First-principles data

Calculations on Ca2Ta2O7 (space group Cmc21) with r2SCAN yield a me* along a of 0.40 mₑ, an electron effective mass along the c axis of 1.2 mₑ and an effective electron mass in the b direction of 2.4 mₑ.
Calculations on NbLuRa₂O₆ (space group Fm-3m, no. 225) with r2SCAN yield a r²SCAN bandgap excluding SOC of 3.45 eV.
Calculations on CaV₄O₂₀P₄ (space group P-1, no. 2) with r2SCAN+U yield an average QTAIM charge of Ca of 1.65 e, an average QTAIM charge of V of 2.37 e, an average QTAIM charge of P of 3.90 e and an average QTAIM charge of O of -1.34 e.
Calculations on SrPt2Au3 (space group P6/mmm) with r2SCAN yield an imaginary part of the dielectric constant due to interband transitions at 3 eV of 9.7 and an imaginary part of the dielectric constant due to interband transitions at 5 eV of 4.4.
Calculations on layered perovskite strontium pyroniobate (space group Cmc2₁, no. 36) with r2SCAN + spin-orbit coupling yield a spin splitting of the valence band of 0.00 meV, a SOC-induced conduction-band spin splitting of 0.00 meV and a spin-splitting coefficient α for conduction electrons of 0.07 eV Å.
With r2SCAN+U, we obtain for Fe₄Li₂₁O₁₆ (space group C2, no. 5) a n(Fe 3d) per atom summed over filled states of 5.9, a centroid of the occupied Fe 3d PDOS (E_VBM = 0) of -6.26 eV, a n(O 2p) per atom summed over filled states of 5.4 and a centroid of the occupied O 2p PDOS (E_VBM = 0) of -4.08 eV.
With r2SCAN+rVV10 shifted to the HSE06 gap, we obtain for SbCl₃F₂ (antimony trichloride difluoride) (space group I-4, no. 82) a RI at 589 nm (polarization ⊥ c) of 1.73 and a real part of the refractive index for E ∥ c at 589 nm of 1.74.
Calculations on Al₈ZnNi₆ (space group R-3, no. 148) with r2SCAN yield a real dielectric function ε1(633 nm) of 1.3 and an imaginary permittivity ε″ at 633 nm of 14.